Calculated properties

HSE06 with spin–orbit coupling gives holes in Ca4GeSi (R-3m) a thermopower at 900 K for a doping level of 1e+18 cm⁻³ of -354 uV/K, a thermopower at 900 K for a doping level of 1e+19 cm⁻³ of 501 uV/K, a thermopower at 900 K for a doping level of 1e+20 cm⁻³ of 524 uV/K and a thermopower at 900 K for a doping level of 1e+21 cm⁻³ of 328 uV/K.